Calculated properties

ZnNiF6 (R-3) by the Bethe-Salpeter equation for an X-ray absorption spectrum (on r2SCAN's bands) => F K-edge XANES first-peak cross section (BSE) 1.75 Mb
orthorhombic AlPt₂Ba (#59) by DFT-r2SCAN => rms group velocity of electrons at the Fermi energy 6.95 10⁵ m/s, plasma energy along the a direction 5.08 eV, Drude plasma frequency for E ∥ b 5.31 eV, Drude plasma frequency for E ∥ c 1.61 eV
monoclinic PdLi₂O₃ (#12) by DFT-HSE06 => net magnetization 0.00 μB/atom
trigonal Al₃Sc₉O₂ (#164) by DFT-r2SCAN => E_f -1.18 eV per atom
cubic BiPdMg (#216) by r2SCAN+rVV10 => rigidity modulus 28 GPa, Young's modulus 75 GPa
tetragonal ZnBeSi₂P₄ (#82), start: r²SCAN, carriers: holes by G0W0@r2SCAN => minimum directional hole effective mass (G₀W₀) 0.54 mₑ, hole mass mh at the G_0W_0 level (max. over directions) 0.57 mₑ, assured DOS mass md* for holes from G₀W₀ 1.08 mₑ, hole Fermi-surface complexity factor from one-shot GW 2.8, assured Fermi surface complexity factor for holes from G0W0 2.8
orthorhombic NiScGe (201) surface (#62), non-spin-polarized by DFT-r2SCAN => surface energy per unit area 1.65 J m⁻²
AgZnGaTe3 (Cm) by HSE06 with spin-orbit coupling => offset of the lowest direct bandgap above the fundamental bandgap (HSE06 hybrid functional with spin–orbit interaction) 0.00 eV, spin–orbit lowering of the HSE06 gap Eg 0.15 eV
monoclinic ZnCu₂SiSeS₃ (#8) by DFT-HSE06 => calculated Eg^dir 2.28 eV, calculated fundamental gap including spin–orbit effects 2.27 eV
monoclinic CrNaGe₂O₆ (111̄) surface (#15) by r2SCAN+U (remark: perhaps lowered by a distortion) => surface energy per unit area 1.20 J m⁻²
monoclinic Ti₂NiO₅ (#15) by r2SCAN+U (remark: without scattering by spins) => lattice thermal conductivity along the a axis at 300 K from the Boltzmann transport equation with r2SCAN+U 8.26 W/mK, lattice thermal conductivity along the b axis at 300 K (BTE, r2SCAN+U) 8.35 W/mK, κL along c at 300 K (r2SCAN+U, phonon BTE) 9.47 W/mK, maximum directional κL at 300 K from the r2SCAN+U phonon Boltzmann transport equation 9.47 W/mK, orientation-averaged κph at 300 K with all elements monoisotopic (Boltzmann transport, r2SCAN with a Hubbard U correction) 8.71 W/mK
CdZnSn2Sb4 (I-4) by r2SCAN+rVV10 => volume 32.7 Å³ per atom
beta-MoB₂ by r2SCAN+rVV10 => E_f -0.46 eV per atom; vs measured: MoB2 (phase not stated): formation enthalpy -23 kcal/mol, or -0.332 eV/atom (298 K)
Cd(OH)2 (P-3m1) by DD-r2SCANH with spin-orbit coupling => DD-r²SCANH direct–fundamental gap difference Eg,dir − Eg 0.40 eV
BeAl2SiN4 (Pmn21), (100) surface by DFT-r2SCAN => surface energy per unit area 2.47 J m⁻²
Ta2GaC MAX phase (P63/mmc), gap: HSE06 by r2SCAN, with independent particles => thickness giving an optical density (OD) of 3 at a wavelength of 193 nm 43 nm, real part of the film's complex refractive index at 193 nm 2.14, Im(ñ) of the film at 193 nm 2.42